* BN in the cubic F-43m structure with 1.56% of the B atoms replaced by Mg (1.3×10²¹ cm⁻³), periodic charge-neutral doping, pristine r2SCAN lattice constants, SOC not included: TASK on r²SCAN geometries (remark: not checked against measurements; its carriers are neither clearly free nor bound) shift of the conduction band edge on doping (aligned at the host's cores) 0.033 eV, spectral weight kept by the conduction band edge 98 %, share of the conduction band edge on Mg 0.9 %, spin splitting of the conduction band edge (minority minus majority) 0.001 eV
* hexagonal La2O3, Co interstitial defect: DFT-r2SCAN distance from the Co atom to its nearest neighbour, O (charge +3) 2.04 Å, distance from the Co atom to its nearest neighbour, O (charge +2) 2.22 Å, distance from the Co atom to its nearest neighbour, O (charge +1) 2.29 Å, distance from the Co atom to its nearest neighbour, O (charge -1) 1.82 Å, distance from the Co atom to its nearest neighbour, O (charge -2) 1.83 Å
* O3 on Cl-precovered Cu(100) c(2×2) (0.5 ML Cl, fourfold hollow sites), not dissociated, surface concentration 0.99E14 cm-2: r²SCAN+rVV10 (remark: at best metastable, as a reacted form is lower in r2SCAN+rVV10; a bond of the surface opens) net Bader charge on the adsorbate -1.05 e, work function change on adsorption 0.62 eV
* Al(EtCp)Cl adsorbed on Al-terminated Ni2Al3(10-11): rev-vdW-DF2 (remark: this method missed its lab check) formation energy (against Al(s), CH4(g), HCl(g) and H2(g)) 4.15 eV
* MgO, Mg-site Zr, charge state +1, 1 unpaired electron, free-carrier scattering neglected, defect concentration 1 × 10²⁰ cm⁻³: PBEsol (partly with r²SCAN force constants) + T-matrix and Boltzmann transport (remark: the same calculation in r2SCAN missed its lab check on dopants that give free carriers; the defect's scattering is probably a little low; leaves out scattering by the defect's spin or reorientation; sensitive to a small gap between the defect's levels) lattice thermal conductivity at 200 K 54.7 W/(m K), lattice thermal conductivity at 400 K 29.8 W/(m K), lattice thermal conductivity at 600 K 20.0 W/(m K)
* ordered AlSb0.5As0.5 (space group #115), Al-site Bi, atomically ordered alloy: G0W0@r²SCAN + r²SCAN+rVV10 relaxation energies (remark: spin-orbit coupling matters here, and is left out; not converged with the cell's size; not checked against measurements) transition level above valence band (+1/0) 0.70 eV
* gaseous MgH(NH2), name: amidohydridomagnesium: binary-encounter-Bethe (BEB) theory on G0W0 levels//ωB97X-D3(BJ) (remark: not checked against measurements) total electron-impact ionization cross section at 10 eV 0.168 Å², total electron-impact ionization cross section at 12 eV 0.781 Å², total electron-impact ionization cross section at 15 eV 1.88 Å², total electron-impact ionization cross section at 20 eV 3.51 Å², total electron-impact ionization cross section at 30 eV 5.34 Å², total electron-impact ionization cross section at 50 eV 6.48 Å²
* polar orthorhombic (Pca21) HfO2 with Mg on 3.12% of the cation sites and Nb on 6.25% of the cation sites, unstressed, one Hf29Nb2MgO64 special quasi-random structure, single-domain, long axis labelled 1, positive 3 along the polarization relative to the fluorite parent phase: DFT-PBEsol (remark: not checked against measurements) piezoelectric constant d33 -2.0 pm/V, piezoelectric constant d31 -3.3 pm/V, piezoelectric constant d32 -1.9 pm/V, piezoelectric constant d15 -2.9 pm/V, piezoelectric constant d24 8.0 pm/V, piezoelectric constant d33,f of a clamped film (along c) -3.54 pm/V
* a single Mg adatom on monolayer 1T-PtSe2: transition-state theory on HSE06//r²SCAN+rVV10 with r²SCAN+rVV10's prefactor (remark: the same calculation in r2SCAN+rVV10 missed its lab check on barriers) rate per path of hopping in the easiest direction (25 °C) 1.5e+09 s⁻¹, rate per path of hopping in the easiest direction (100 °C) 7.9e+09 s⁻¹, rate per path of hopping in the easiest direction (250 °C) 5.4e+10 s⁻¹, rate per path of hopping in the easiest direction (400 °C) 1.6e+11 s⁻¹
* Si vacancy near the interface of a HfO2/SiO2 stack on Si(110), 4.4 Å into the Si from interface 4, the lower (110) face of Si against SiO2, at a site bonded to 4 Si: HISS (remark: one site in one model; shallow levels aren't counted; a nearby site is lower; a lower state of another sort isn't counted; a broken-symmetry spin state) stable charge with the Fermi level at the VBM of Si 1 e, stable charge with the Fermi level at the CBM of Si -1 e
* an N vacancy near the interface of SiO2 on the polar faces of GaN, 3.2 Å into the GaN from interface 2, the N face, (000-1), of GaN against SiO2, at a site bonded to 4 Ga: DFT-HSE06 (remark: one site in one model; a metastable level; not converged with the cell's size; this method missed its lab check) vertical level above valence band of GaN (charge +3 to +2) 1.93 eV, relaxation energy after the vertical transition (charge +3 to +2) 1.00 eV, vertical level above valence band of GaN (charge +2 to +3) 0.00 eV, relaxation energy after the vertical transition (charge +2 to +3) 0.93 eV, mass-weighted displacement ΔQ between the charge states (+3/+2) 3.9 amu^½ Å
* surface reaction AlHF* → AlH* + F* on aluminum-terminated D023-ZrAl3(110): rev-vdW-DF2 (remark: this method missed its lab check) activation barrier from the adsorbed reactant 0.44 eV